Simulation summary

At the DFT-r2SCAN level, tetragonal TaAl3 intermetallic [I4/mmm] (TiAl3-type (D022) structure, pulled in tension along [001] under a constant hydrostatic tension of 2 GPa, other stresses allowed to relax, stress and strain zeroed at the hydrostatic state) (remark: past the first instability in r2SCAN) shows a true stress at 30% tensile strain of 29.9 GPa.
At the RPBE level, a periodically ordered alloy containing 1 S_Mo per 16 Mo lattice sites in Mo [Im-3m] (P4mm Mo15S cell, zero net charge, [100] tensile loading, transverse and shear stresses relaxed) (remark: the cell distorts with no load, and only one orientation of that was followed) shows a true stress at 1% tensile strain of 2.71 GPa, a true stress at 2.5% tensile strain of 6.51 GPa, a true stress at 5% tensile strain of 11.9 GPa, a true stress at 7.5% tensile strain of 15.9 GPa, a true stress at 10% tensile strain of 17.7 GPa and a true stress at 12.5% tensile strain of 18.2 GPa.
According to optB88-vdW, hexagonal WS2 (tungsten sulfide) [P6_3/mmc] (2H phase, stretched in the [10-10] direction, transverse and shear stresses relaxed) has a true stress at 15% tensile strain of 21.5 GPa, a true stress at 17.5% tensile strain of 23.3 GPa, a true stress at 20% tensile strain of 24.7 GPa, a true stress at 22.5% tensile strain of 25.8 GPa, a true stress at 25% tensile strain of 26.5 GPa and a true stress at 27.5% tensile strain of 26.5 GPa.
According to RPBE, a periodically ordered alloy containing 1 N_As per 8 As lattice sites in GaAs (gallium arsenide) [F-43m] (F-43m Ga8As7N cell, zero net charge, [111] tensile loading, transverse and shear stresses relaxed) (remark: the structure may change to another form before the highest stress) has a true stress at 5.3% tensile strain of 2.18 GPa, a true stress at 7.8% tensile strain of 3.65 GPa, a true stress at 10.3% tensile strain of 5.12 GPa, a true stress at 12.8% tensile strain of 6.34 GPa, a true stress at 15.3% tensile strain of 7.15 GPa and a true stress at 17.8% tensile strain of 7.33 GPa.
According to DFT-PBEsol, cubic Mo3Al intermetallic [Pm-3n] (Cr3Si structure, under uniaxial tensile stress along [110]) has a true stress at 1% tensile strain of 3.04 GPa, a true stress at 2.5% tensile strain of 7.29 GPa, a true stress at 5% tensile strain of 13.6 GPa, a true stress at 7.5% tensile strain of 18.9 GPa, a true stress at 10% tensile strain of 23.2 GPa and a true stress at 12.5% tensile strain of 26.5 GPa.
According to DFT-PBEsol, trigonal SiO2 [P3_121] (α-quartz type, under purely uniaxial tensile stress along [2-1-10]) (remark: past the first instability in r2SCAN) has a true stress at 27.5% tensile strain of 35.3 GPa.
According to DFT-r2SCAN, a periodically ordered alloy containing 1 Mn_Ti per 8 Ti lattice sites in TiN (titanium nitride) [Fm-3m] (neutral Ti7MnN8 cell of symmetry Fm-3m, in tension along [100], other stresses relaxed) has a true stress at 15% tensile strain of 30.6 GPa, a true stress at 17.5% tensile strain of 30.4 GPa and a true stress at 20% tensile strain of 29.4 GPa.
At the DFT-PBEsol level, cubic RuSi (ruthenium silicide) [Pm-3m] (constant hydrostatic P = 4 GPa, tension ∥ [100], other σij relaxed, σ and ε referenced to the state under P alone) (remark: past the first instability in r2SCAN) shows a true stress at 8.8% tensile strain of 28.6 GPa, a true stress at 10% tensile strain of 28.8 GPa and a true stress at 12.5% tensile strain of 28.0 GPa.
At the DFT-PBEsol level, an ordered alloy with Mn on 1 of 16 W sites in W [Im-3m] (neutral W15Mn cell of symmetry Pm-3m, in tension along [100], other stresses relaxed) (remark: may be of another magnetic state) shows a true stress at 15% tensile strain of 26.5 GPa and a true stress at 17.5% tensile strain of 25.2 GPa.
According to RPBE, a periodically ordered alloy containing 1 Ge_Ru per 16 Ru lattice sites in Ru [P6_3/mmc] (P-6m2 Ru15Ge cell, zero net charge, [0001] tensile loading, transverse and shear stresses relaxed) has a true stress at 1% tensile strain of 4.25 GPa, a true stress at 2.5% tensile strain of 10.1 GPa, a true stress at 5% tensile strain of 18.6 GPa, a true stress at 7.5% tensile strain of 25.3 GPa, a true stress at 10% tensile strain of 29.3 GPa and a true stress at 11.4% tensile strain of 29.6 GPa.
At the DFT-r2SCAN level, cubic NaCl (sodium chloride) [Fm-3m] (tensile loading in the [111] direction, uniaxial stress state) (remark: past the first instability in r2SCAN) shows a true stress at 52.5% tensile strain of 12.7 GPa, a true stress at 55% tensile strain of 12.6 GPa, a true stress at 57.5% tensile strain of 12.5 GPa and a true stress at 60% tensile strain of 12.4 GPa.
According to DFT-PBEsol, cubic GaSb (gallium antimonide) [F-43m] (uniaxial deformation normal to the (111) planes, Poisson effect suppressed) has a true stress at 16.5% tensile strain of 9.55 GPa, a true stress at 18% tensile strain of 9.51 GPa, a true stress at 18.8% tensile strain of 9.27 GPa, a true stress at 19.5% tensile strain of 9.06 GPa and a true stress at 21% tensile strain of 8.48 GPa.
According to DFT-r2SCAN, cubic PtAl2 intermetallic [Fm-3m] (CaF2-type, under uniaxial tensile stress along [110]) (remark: past the first instability in r2SCAN) has a true stress at 17.5% tensile strain of 23.9 GPa.
According to DFT-r2SCAN, hexagonal Hf [P6_3/mmc] (tensile loading in the [10-10] direction, uniaxial stress state) (remark: past the first instability in r2SCAN) has a true stress at 7.5% tensile strain of 9.48 GPa, a true stress at 10% tensile strain of 11.1 GPa, a true stress at 12.5% tensile strain of 11.9 GPa, a true stress at 15% tensile strain of 12.7 GPa, a true stress at 17.5% tensile strain of 13.3 GPa and a true stress at 20% tensile strain of 13.8 GPa.
At the DFT-r2SCAN level, a periodically ordered alloy containing 1 Ge_Ga per 8 Ga lattice sites in GaN (gallium nitride) [P6_3mc] (hexagonal wurtzite, P3m1-symmetric Ga7GeN8 cell with no net charge, stretched along [0001], free of lateral and shear stress) (remark: run without spin, though a magnetic state lies lower at the highest stress) shows a true stress at 1% tensile strain of 2.82 GPa, a true stress at 2.5% tensile strain of 7.06 GPa, a true stress at 5% tensile strain of 13.8 GPa, a true stress at 7.5% tensile strain of 19.7 GPa, a true stress at 10% tensile strain of 24.2 GPa and a true stress at 11.2% tensile strain of 26.0 GPa.
According to DFT-PBEsol, hexagonal Co [P6_3/mmc] (tensile loading in the [0001] direction, uniaxial stress state) (remark: past the first instability in PBEsol) has a true stress at 27.5% tensile strain of 40.7 GPa, a true stress at 30% tensile strain of 40.4 GPa, a true stress at 32.5% tensile strain of 40.0 GPa and a true stress at 35% tensile strain of 39.3 GPa.
According to DFT-r2SCAN, tetragonal NbAl3 intermetallic [I4/mmm] (D022, uniaxial [001] tension under a fixed hydrostatic pressure of 8 GPa, all other stress components relaxed, stress and strain taken as increments from the hydrostatic state) has a true stress at 15% tensile strain of 34.4 GPa and a true stress at 17.5% tensile strain of 37.2 GPa.
According to DFT-r2SCAN, cubic NiAl intermetallic [Pm-3m] (uniaxial deformation normal to the (110) planes, Poisson effect suppressed) (remark: past the first instability in r2SCAN) has a true stress at 12% tensile strain of 25.4 GPa, a true stress at 15% tensile strain of 28.2 GPa, a true stress at 18% tensile strain of 29.9 GPa, a true stress at 21% tensile strain of 30.5 GPa, a true stress at 24% tensile strain of 30.4 GPa and a true stress at 27% tensile strain of 29.3 GPa.
According to DFT-PBEsol, Pd2Si [P-62m] (Fe2P-type structure, in tension along [0001], other stresses relaxed) (remark: past the first instability in r2SCAN) has a true stress at 27.5% tensile strain of 23.0 GPa, a true stress at 30% tensile strain of 24.1 GPa, a true stress at 32.5% tensile strain of 25.0 GPa, a true stress at 35% tensile strain of 25.7 GPa, a true stress at 37.5% tensile strain of 26.3 GPa and a true stress at 40% tensile strain of 26.6 GPa.
At the DFT-r2SCAN level, AlAs [F-43m] (under a constant hydrostatic tension of 2 GPa, in tension along [100], other stresses relaxed, stress and strain counted from the hydrostatic state) shows a true stress at 1% tensile strain of 0.82 GPa, a true stress at 2.5% tensile strain of 2.10 GPa, a true stress at 5% tensile strain of 4.34 GPa, a true stress at 7.5% tensile strain of 6.71 GPa, a true stress at 10% tensile strain of 9.08 GPa and a true stress at 12.5% tensile strain of 11.5 GPa.
According to DFT-r2SCAN, orthorhombic NiGe (nickel germanide) [Pnma] (MnP-type, b < a < c, uniaxial tension along [010], all other stress components relaxed) has a true stress at 11.2% tensile strain of 12.4 GPa, a true stress at 11.9% tensile strain of 12.7 GPa, a true stress at 12.2% tensile strain of 12.4 GPa and a true stress at 12.5% tensile strain of 9.27 GPa.
According to DFT-PBEsol, cubic ZnSe (zinc selenide) [F-43m] (tensile loading in the [110] direction, uniaxial stress state) has a true stress at 15% tensile strain of 8.22 GPa, a true stress at 17.5% tensile strain of 8.83 GPa, a true stress at 20% tensile strain of 9.25 GPa, a true stress at 22.5% tensile strain of 9.52 GPa, a true stress at 25% tensile strain of 9.58 GPa and a true stress at 27.5% tensile strain of 9.53 GPa.
According to RPBE, cubic ZnS (zinc sulfide) [F-43m] (tensile loading in the [100] direction, uniaxial stress state) has a true stress at 30% tensile strain of 19.7 GPa.
According to DFT-r2SCAN, a periodically ordered alloy containing 1 Ta_Cu per 16 Cu lattice sites in Cu [Fm-3m] (neutral Cu15Ta cell with Im-3m symmetry, [110] tension, lateral contraction and shears free to relax) has a true stress at 1% tensile strain of 1.20 GPa, a true stress at 2.5% tensile strain of 2.61 GPa, a true stress at 5% tensile strain of 3.94 GPa, a true stress at 6.2% tensile strain of 4.11 GPa and a true stress at 7.5% tensile strain of 3.96 GPa.